DFT results

1. solute H at a Σ = 3 (110) twist boundary in BCC Mo, one impurity atom per 0.84 nm²: r2SCAN (remark: not checked against measurements) free-surface segregation energy from an interstitial site in bulk Mo (negative if bound) (solute left where the cleavage finds it) -1.39 eV